Computed values

A Sb atom (in C4H9O2Sb; bonded to 2 O, and to O of the surface) of the adsorbed product of the step O-Sb(OEt)2* + H → O-Sb(OEt)(OCHMe)* + H2 (earlier: Sb(OEt)3 binds at O-H and loses OEt as EtOH) on α-cristobalite SiO2(101) with 4.9 Q³ silanols/nm² (surface coverage 0.61 nm⁻²) was studied in r2SCAN ΔSCF on r2SCAN+rVV10 geometries (remark: not checked against measurements; the product may have lower forms; less sure, as electrons probably drifted into a level that the hole pulls down), where its core-level Sb 3d5/2 binding-energy shift (relative to Sb bonded to 3 O in gaseous Sb(OEt)3) equals 0.16 eV and its final-state (screening) part of the Sb 3d5/2 shift (relative to Sb bonded to 3 O in gaseous Sb(OEt)3) equals -0.77 eV.